First-principles data

crystal & symmetry & method & result \\
\hline
CeAsO4 & I4_1/amd & r2SCAN+U shifted to the HSE06 gap & E_onset (direct absorption, α = 1/μm) 5.55 eV; calculated onset energy in excess of the band gap Eg 1.98 eV; E_onset (direct absorption, α = 10/μm) 7.19 eV; coefficient of direct absorption for 589 nm light 0.00 per μm; limiting efficiency of a 0.5-micrometre-thick solar cell based on the direct absorption spectrum 0.1 % \\
Cu4Pt3Ni & Immm & r²SCAN & Drude plasma frequency 2.83 eV; root-mean-square Fermi velocity 2.59 ×10⁵ m/s; interconnect figure of merit ρλ 18.7 ×10⁻¹⁶ Ω m²; plasma frequency along the direction where it is lowest 2.42 eV; largest principal plasma frequency 3.25 eV; resistivity–mean free path product along the best axis 15.4 ×10⁻¹⁶ Ω m² \\